Simulation summary

According to r²SCAN, TaV5C3 (R3, No. 146) has a theoretical energy band gap of 0.00 eV.
According to LDA, NbV3Se10 (P1, No. 1) (remark: doubtful: it includes the strain energy of another functional's geometry) has a ΔE_mix vs. C2/c Nb2Se5 and C2/c V2Se5 of -5.994 meV atom⁻¹.